First-principles data

formula & case & method & remark & interlayer gap d between layers 1 and 2 from the bottom, measured between facing atomic planes [Å] & interlayer gap d between layers 2 and 3 from the bottom, measured between facing atomic planes [Å] & interlayer gap d between layers 3 and 4 from the bottom, measured between facing atomic planes [Å] & interlayer gap d between layers 4 and 5 from the bottom, measured between facing atomic planes [Å] & interlayer gap d between layers 5 and 6 from the bottom, measured between facing atomic planes [Å] \\
\hline
a 6-layer stack of BN in Ab Bc Ab Bc Ca Ab stacking & sites lettered from the bottom, anions in capitals & LDA & not checked against measurements & 3.227 & 3.228 & 3.229 & 3.233 & 3.228 \\